{"formula": "Mo6ReIr", "sg": "#200", "xc": "DFT (r2SCAN)", "elastic shear modulus [GPa]": 124, "elastic modulus [GPa]": 327}
{"formula": "SiC", "sg": "#136", "xc": "DFT (r2SCAN)", "elastic shear modulus [GPa]": 160, "elastic modulus [GPa]": 384, "measured": "SiC (phase not stated): Young's modulus = 430 GPa (fibre); SiC (α, P63mc): shear modulus = 200 GPa"}